a vacuum-separated Hf0.5Zr0.5O2 (011) slab containing 8 cation planes and constructed from the non-centrosymmetric orthorhombic structure (space group Pca2_1) (alternating hafnium and zirconium planes, polar direction c, 1 by 2 cell of area 75 Å² in which the positive face gains 3 F⁻ and the negative face has 3 O replaced by F) was studied in one-shot HSE06 on r²SCAN+rVV10 orbitals and geometries (remark: not checked against measurements; includes the effect of the field from its faces' net charge), where its surface excess energy per unit area, averaged over the top and bottom surfaces and referenced to the crystal and free HF and H2O at 0 K equals 0.656 J/m2 and its formation energy relative to bulk monoclinic P21/c and gas-phase HF and H2O at 0 K equals 257.9 meV per cation. A native Al interstitial (Al_i) in α-Al2O3 (space group R-3c, #167) (charge -1, atom: O with 4 Al at 1.82 to 1.95 Å and 2 O at 2.32 to 2.38 Å, 1.9 Å from the defect) was studied in HSE06 ΔSCF on r²SCAN geometries (remark: such values missed their lab check), where its O 1s XPS chemical shift relative to the defect-free host equals -1.38 eV. Within ωB97M-V/SMD//B3LYP-D4, the aqueous cleavage of the Ge-O bond of Ge(OH)3-OSiH3 (a cluster model of SiGe's oxide) by NH2OH (by its O) (3 extra explicit H2O, [etchant] = 1 M, associative alternative to the lowest pathway found) (remark: this method missed its lab check) is found to have an activation free energy at 25 °C (largest rise from the reactants or any earlier minimum) of 60.7 kJ/mol. Within harmonic transition-state theory on optB88-vdW//rev-vdW-DF2, the surface reaction SiCl2_ad → SiCl_ad + Cl_ad on Si-precovered, Si-terminated C54-TiSi2(111) (17.6 Si_ad nm⁻²) (A = 1.36 nm²) (remark: the same calculation in rev-vdW-DF2 missed its lab check on clean surfaces' barriers; the surface itself rearranges; the layer rearranges into a lower form than its reference; an adsorbed state may be short-lived; the layer has a lower arrangement that the search missed; the search may have missed a lower arrangement of the layer) is found to have a log10 kb (s⁻¹ per site, unit coverages) at 300 °C of 4.7. Within r²SCAN+rVV10, HfO2 in the orthorhombic Pbcn structure with 3.12% Ca on the cation sublattice and 1.56% charge-compensating vacancies on the O sublattice (epitaxial constraint: polar phase (001), biaxial strain -3%, orientation of lowest energy for this phase, 1 SQS, Hf31CaO63) (remark: not checked against measurements) is found to have an energy difference from the polar Pca2_1 film, E − E_film(Pca2_1) of 21.7 meV per formula unit. The reaction O-H* + Hf(NMe2)4 → O-Hf(NMe2)3* + HNMe2 (Hf(NMe2)4 = tetrakis(dimethylamido)hafnium) at a full inhibitor layer of 1,2,4-triazole (bound by triazole + OH* → C2H2N3* + H2O; 4.2 per nm²), less one molecule per cell, on amorphous HfO2 film surface with an areal OH density of 6.7/nm² (supercell area of 1.19 nm²) was studied in optB88-vdW//r²SCAN+rVV10 (remark: not checked against measurements; one patch of a glass that a learned potential made), where its energy of the adsorbed products relative to the separated reactants equals -1.83 eV and its E(separated products) − E(separated reactants) equals -1.43 eV. Within HSE06, substitutional defect Ti_Se in an unsupported 2H-MoSe2 sheet one monolayer thick (remark: such sites, shapes and spins missed their lab check) is found to have a total spin magnetization for charge state +1 of 1 μB, a Ti–Mo bond length to the nearest neighbor (q = +1) of 2.58 Å, a Ti Bader charge, charge state +1 of 1.18 e, a total spin magnetization for charge state 0 of 0.0 μB, a Ti–Mo bond length to the nearest neighbor (q = 0) of 2.58 Å and a Ti Bader charge, charge state 0 of 1.15 e. the reaction Al(CH3)I2* → Al(CH3)I* + I* on Mo(111) was studied in optB88-vdW//rev-vdW-DF2 (remark: the same calculation in rev-vdW-DF2 missed its lab check), where its ETS − EIS, with the adsorbed reactant as initial state equals 0.05 eV and its apparent activation barrier, referenced to the gas-phase reactant equals -3.89 eV. Within PBEsol + defect scattering theory, off-center substitutional N at the Ir site in Ir (space group Fm-3m, #225) (remark: may not be converged with the cell's size) is found to have a residual resistivity per atomic percent in the dilute limit of 4.77 μΩ cm per at.%. The Al–As complex (AlSi–AsSi) in α-quartz SiO2 (charge -1, spin 1/2, about C1 symmetry, nucleus: Al with 4 O at 1.72 to 1.75 Å, part of the defect, 3.15 Å from the atom with the most spin) was studied in DD-PBE0 on HSE06 geometries (remark: this charge is never the stable one; the isotropic part lacks core polarization), where its isotropic component of the aluminum-27 hyperfine interaction equals -2.02 MHz and its b(²⁷Al) = (A∥ − A_iso)/2 equals -0.27 MHz. WO2F2(ads) on Si-terminated WSi2(112), tetragonal phase was studied in detailed balance with unit sticking on rev-vdW-DF2 (remark: this method missed its lab check on binding energies), where its lg(k_des/s⁻¹) at T = 200 °C equals -13.1, its lg(k_des/s⁻¹) at T = 300 °C equals -7.7 and its lg(k_des/s⁻¹) at T = 400 °C equals -3.9. an extra B atom in amorphous MoN (in one cell, at the highest saddle of the easiest endless path, with nearby atoms N 2.09, Mo 2.10, Mo 2.16, Mo 2.19, Mo 2.19, Mo 2.22 Å away, without zero-point energy) was studied in PBEsol on rescaled r²SCAN geometries (remark: not checked against measurements; for H in metallic glasses such barriers are mostly above the measured ones; a learned potential made the glass), where its activation energy of permeation (per atom, from α-rhombohedral B) equals 1.39 eV and its diffusion activation energy ED equals 1.53 eV. Fe on the Si site (FeSi) in β-Si3N4 (space group P63/m, #176) was studied in r²SCAN with HSE06 band edges (remark: this method missed its lab check), where its highest stable defect charge state equals 1 e and its lowest thermodynamically stable charge state equals -2 e. Within r²SCAN+rVV10, AlN with dual cation substitution by Ca (25%) and Zr (25%) in the layered-hexagonal (h-BN-type) phase, layers held planar (fully relaxed, single Al24Ca12Zr12N48 SQS) is found to have a volume per cation of 25.12 Å^3 and a ratio of the c to the a lattice parameter of 1.262. the gas-phase dissociative ionization e⁻ + allyl → CH2CHCH + H⁺ + 2 e⁻ (parent molecule: allyl radical) was studied in B2GP-PLYP-D3(BJ)//ωB97X-D3(BJ) (remark: not checked against measurements), where its 0 K thermochemical threshold energy equals 18.18 eV. Within LAK on r²SCAN geometries, an In atom (bonded to 5 O; to 6 O without the defect; 2.39 Å from the defect) at an O vacancy (charge +2; the missing O was bonded to 1 In and 2 Ga; nearest metals Ga at 2.1 Å, In at 2.4 Å, Ga at 2.5 Å, Ga at 3.2 Å and Ga at 3.4 Å) in amorphous phase of In-Ga-Zn-O with 1:2:1 cation stoichiometry (remark: such values missed their lab check, which had only other elements; a learned potential made the glass) is found to have a nuclear quadrupole interaction constant C_Q(¹¹⁵In) of 131 MHz. Tc on Ga's site in beta-Ga2O3 (space group C2/m) (on the Ga site with 4 O neighbours at a mean 1.84 Å, net spin 1 μB at charge +3 and 2 μB at charge +2, in a metastable form at charge +2) was studied in HSE06 (remark: such values missed their lab check), where its E(q = +3, Req of q = +2) − E(q = +3, Req of q = +3) equals 1.06 eV, its Huang–Rhys factor S for relaxation in charge state +3 from the geometry of charge state +2 equals 24, its accepting-mode phonon energy ħΩ for charge state +3, along the +3/+2 configuration coordinate equals 38 meV, its E(q = +2, Req of q = +3) − E(q = +2, Req of q = +2) equals 1.14 eV, its Huang–Rhys factor S for relaxation in charge state +2 from the geometry of charge state +3 equals 25 and its accepting-mode phonon energy ħΩ for charge state +2, along the +3/+2 configuration coordinate equals 39 meV. Within PBEsol, Ca-Ti co-doped wurtzite AlN with 8.33% Ca and 8.33% Ti on the cation sites ((0001) film, +1% biaxial strain, one Al40Ca4Ti4N48 SQS, single-domain) (remark: not checked against measurements) is found to have an elastic stiffness coefficient c11 (Voigt notation) of 304 GPa, an elastic stiffness coefficient c12 (Voigt notation) of 127 GPa, an elastic stiffness coefficient c13 (Voigt notation) of 114 GPa, an elastic stiffness coefficient c33 (Voigt notation) of 247 GPa and an elastic stiffness coefficient c44 (Voigt notation) of 99 GPa. Sb on the Ga site (SbGa) in 3C-GaP (N_defect = 1e20 cm^-3, charge state +2, free-carrier scattering omitted) was studied in PBEsol (partly with r²SCAN force constants) + T-matrix and Boltzmann transport (remark: the same calculation in r2SCAN missed its lab check on dopants that give free carriers), where its κL (300 K, defect mass perturbation only) equals 53.5 W m-1 K-1. Within PBEsol + dilute-defect thermodynamics with r²SCAN vibrations, a Si vacancy (VSi) in Ni3Si (space group Pm-3m, #221) (remark: the same calculation in r2SCAN missed its lab check on diffusion in compounds; uses lower magnetic states in which it wasn't relaxed) is found to have a log10 of the equilibrium defect site fraction (per lattice site) at 400 °C, on-stoichiometry of -17.0, a log10 ceq (per lattice site) at 400 °C, Ni-rich by 0.2 at.% of -12.7 and a log10 ceq (per lattice site) at 400 °C, Si-rich by 0.2 at.% of -21.3. V_N near the Si2N2O/Si(001) interface (a-Si2N2O side, 1.7 Å from interface 2, site with 3 Si nearest neighbors) was studied in HSE06 (remark: one site in one model; this method missed its lab check), where its isotropic part of the 29Si hyperfine tensor at the atom with the largest spin, charge state 0 equals -970.7 MHz. Within r²SCAN with HSE06 band edges + a polaron self-interaction correction, Na on the Al site (NaAl) in wurtzite AlN (remark: such peaks were too low in GaN) is found to have a peak emission energy Eem for electron capture at charge -1 (if radiative) of 2.63 eV. Zr on Ga's site in wurtzite GaN (space group P63mc) (in its lowest form at each charge) was studied in DD-r²SCAN (remark: not checked against measurements), where its relaxation volume ΔV_rel of the +1 charge state, Fermi energy at the valence band edge equals 7.9 Å^3, its Ω_rel for q = +1 with EF at the conduction-band minimum equals 13.9 Å^3, its linear strain dependence of the formation energy under in-plane biaxial tension on (001), defect charge +1, Fermi level pinned at the valence band edge equals -224 meV/% and its ∂E_form/∂ε for [100] uniaxial loading with free lateral relaxation, tensile strain positive, charge +1, Fermi energy at the VBM equals -75 meV/%. Within ωB97M-V//ωB97X-D3(BJ), the gas-phase dissociation SiMeBr⁻ → SiMe + Br⁻ (remark: not checked against measurements) is found to have a reaction energy for dissociation at 0 K of 1.51 eV.